- Hf3Sn2SSe9 [P3m1]: r²SCAN+rVV10 lowest zone-centre optic mode frequency (negative when imaginary) 11.47 1/cm
- Mg4S2SeTe [C2/m]: HSE06 (remark: doubtful) average electron effective mass 0.29 m0